Computed values

At the r2SCAN meta-GGA level, PrTaO$_4$ (praseodymium tantalum oxide) (space group P2$_1$/c) shows an upper limit of the phonon spectrum of 863 cm⁻¹, a mean vibrational frequency of 341 cm⁻¹, a θ$_D$ (from mean phonon frequency) of 655 K, a largest frequency gap in the phonon band structure of 0 cm⁻¹, a zero-point energy (ZPE) of 63.5 meV per atom and a mass-specific isochoric heat capacity at 298 K of 0.302 J g⁻¹ K⁻¹.

According to r2SCAN+rVV10, NaI (space group Fm-3m) has an upper limit of the phonon spectrum of 179 cm⁻¹, a highest longitudinal-optic mode frequency at the Brillouin zone centre of 179 cm⁻¹, a mean vibrational frequency of 96 cm⁻¹, a θ$_D$ (from mean phonon frequency) of 184 K, a largest frequency gap in the phonon band structure of 38 cm⁻¹ and a zero-point energy (ZPE) of 17.9 meV per atom. In experiments on NaI (Fm-3m), the zone-centre LO phonon is 181 cm⁻¹ (infrared reflectivity oscillator fit) and the Debye temperature is 164 K (calorimetric, near 0 K, from T^3 law).

According to r2SCAN meta-GGA, Y3MnAu5 (space group R-3) has an upper limit of the phonon spectrum of 193 cm⁻¹, a mean vibrational frequency of 99 cm⁻¹, a θ$_D$ (from mean phonon frequency) of 191 K, a largest frequency gap in the phonon band structure of 20 cm⁻¹, a zero-point energy (ZPE) of 18.5 meV per atom and a mass-specific isochoric heat capacity at 298 K of 0.168 J g⁻¹ K⁻¹.

According to r2SCAN meta-GGA, TlSr$_2$NbO$_6$ (thallium strontium niobium oxide) (space group P2$_1$/c) has an upper limit of the phonon spectrum of 750 cm⁻¹, a mean vibrational frequency of 284 cm⁻¹, a θ$_D$ (from mean phonon frequency) of 544 K, a largest frequency gap in the phonon band structure of 103 cm⁻¹, a zero-point energy (ZPE) of 52.7 meV per atom and a mass-specific isochoric heat capacity at 298 K of 0.365 J g⁻¹ K⁻¹.

According to r2SCAN meta-GGA, MgZr$_2$O$_5$ (magnesium zirconium oxide) (space group Cmcm) has an upper limit of the phonon spectrum of 808 cm⁻¹, a highest longitudinal-optic mode frequency at the Brillouin zone centre of 808 cm⁻¹, a mean vibrational frequency of 366 cm⁻¹, a θ$_D$ (from mean phonon frequency) of 702 K, a largest frequency gap in the phonon band structure of 0 cm⁻¹ and a zero-point energy (ZPE) of 68.1 meV per atom.

At the r2SCAN meta-GGA level, Bi12NbO20 (space group I23) (remark: may be too low, without LO-TO splitting) shows an upper limit of the phonon spectrum of 789 cm⁻¹.

At the r2SCAN+rVV10 level, Sr$_2$SeS (space group R$\bar{3}$m) shows an upper limit of the phonon spectrum of 269 cm⁻¹, a highest longitudinal-optic mode frequency at the Brillouin zone centre of 269 cm⁻¹, a mean vibrational frequency of 141 cm⁻¹, a θ$_D$ (from mean phonon frequency) of 271 K, a largest frequency gap in the phonon band structure of 0 cm⁻¹ and a zero-point energy (ZPE) of 26.2 meV per atom.

According to r2SCAN+rVV10, P-AuBr has an upper limit of the phonon spectrum of 244 cm⁻¹, a mean vibrational frequency of 99 cm⁻¹, a θ$_D$ (from mean phonon frequency) of 190 K, a largest frequency gap in the phonon band structure of 30 cm⁻¹, a zero-point energy (ZPE) of 18.4 meV per atom and a mass-specific isochoric heat capacity at 298 K of 0.175 J g⁻¹ K⁻¹.

According to r2SCAN+rVV10, RbMnAs (rubidium manganese arsenide) (space group P4/nmm) has an upper limit of the phonon spectrum of 232 cm⁻¹, a highest longitudinal-optic mode frequency at the Brillouin zone centre of 232 cm⁻¹, a mean vibrational frequency of 130 cm⁻¹, a θ$_D$ (from mean phonon frequency) of 249 K, a largest frequency gap in the phonon band structure of 0 cm⁻¹ and a zero-point energy (ZPE) of 24.1 meV per atom.

According to r2SCAN+rVV10, BaLaCuSe$_2$S (space group Cmcm) has an upper limit of the phonon spectrum of 306 cm⁻¹, a mean vibrational frequency of 131 cm⁻¹, a θ$_D$ (from mean phonon frequency) of 252 K, a largest frequency gap in the phonon band structure of 27 cm⁻¹, a zero-point energy (ZPE) of 24.4 meV per atom and a mass-specific isochoric heat capacity at 298 K of 0.271 J g⁻¹ K⁻¹.

According to r2SCAN meta-GGA, CaAlSiO4F (space group C2/c) has an upper limit of the phonon spectrum of 1034 cm⁻¹, a highest longitudinal-optic mode frequency at the Brillouin zone centre of 1034 cm⁻¹, a mean vibrational frequency of 461 cm⁻¹, a θ$_D$ (from mean phonon frequency) of 885 K, a largest frequency gap in the phonon band structure of 194 cm⁻¹ and a zero-point energy (ZPE) of 85.8 meV per atom.

At the r2SCAN+rVV10 level, AgCuHgSnTe$_4$ (space group I$\bar{4}$) (remark: may be too low, without LO-TO splitting) shows an upper limit of the phonon spectrum of 189 cm⁻¹.